Calculated properties

r2SCAN with HSE06 band edges gives the point defect V(Y) in YAG (Y3Al5O12) (Ia-3d, no. 230) a unpaired electrons (charge -2) of 1 and a unpaired electrons (charge -3) of 0.00.